TaRuO5 (space group P-1) / r2SCAN+rVV10 / magnetic moment per atom 0.0 Bohr magnetons per atom
CrS2 (space group C2/m) / r2SCAN+rVV10 / magnetic moment per atom 0.0 Bohr magnetons per atom
Co7Mn3Dy2 (space group R3m) / DFT-r2SCAN / ΔH_f -0.2 eV/atom
RuFe3Ca2Ge4 (space group P1) / DFT-r2SCAN / mass density 6.11 g/cm^3 / energy above the convex hull of competing phases 32 meV per atom / cohesion energy 4.37 eV/atom / total DOS at the Fermi energy 0.30 per eV per atom
BiY3O6 (space group R-3m) / r2SCAN+rVV10 / ΔH_f -3.1 eV/atom
Cu2Sr2O3 (space group Fdd2) / DFT-r2SCAN / cell volume per atom 16 A^3/atom
TiCu2O5 (space group P-1) / DFT-r2SCAN / magnetic moment per atom 0.0 Bohr magnetons per atom
Sn8Pd9NiHf7Sc (space group R3m) / DFT-r2SCAN / ΔH_f -0.7 eV/atom
MoCrBaTe4 (space group Pnma) / DFT-r2SCAN / mass density 6.37 g/cm^3 / energy above the convex hull of competing phases 116 meV per atom / cohesion energy 3.65 eV/atom
VTiAs2 (space group P21/m) / DFT-PBEsol / mass density 6.51 g/cm^3 / energy above the convex hull of competing phases 56 meV per atom / total DOS at the Fermi energy 1.04 per eV per atom
(331)-oriented AgNi4Zr surface (space group F-43m), NSP calculation / DFT-r2SCAN / surface energy 2.4 J m-2
ScGa4N5 (space group R3m) / DFT-r2SCAN / ΔH_f -0.9 eV/atom